Simulation summary

| compound | case | theory | remark | result |
|---|---|---|---|---|
| gaseous WCl2Br⁺ | triplet, cation of: bromodichlorotungsten | ωB97X-D3(BJ) | a ground state's spin is unsure | mode 1 harmonic frequency (6 modes sorted low to high) 48 cm-1; mode 2 harmonic frequency (6 modes sorted low to high) 59 cm-1; mode 3 harmonic frequency (6 modes sorted low to high) 108 cm-1; mode 4 harmonic frequency (6 modes sorted low to high) 331 cm-1; mode 5 harmonic frequency (6 modes sorted low to high) 470 cm-1; mode 6 harmonic frequency (6 modes sorted low to high) 477 cm-1 |
| gas-phase protolysis Ir(acac)(CO)2 + HI → IrI(CO)2 + Hacac | Hacac: acetylacetone (enol), acac: acetylacetonate | ωB97M-V//ωB97X-D3(BJ) | this method missed its lab check on transition metals' reaction enthalpies | heat of reaction ΔH at 298 K 67.2 kJ mol⁻¹; molar Gibbs energy change on reaction at 100 °C and a pressure of 1 bar 44.8 kJ mol⁻¹; molar Gibbs energy change on reaction at 200 °C and a pressure of 1 bar 38.8 kJ mol⁻¹; molar Gibbs energy change on reaction at 300 °C and a pressure of 1 bar 32.9 kJ mol⁻¹; molar Gibbs energy change on reaction at 400 °C and a pressure of 1 bar 27.2 kJ mol⁻¹ |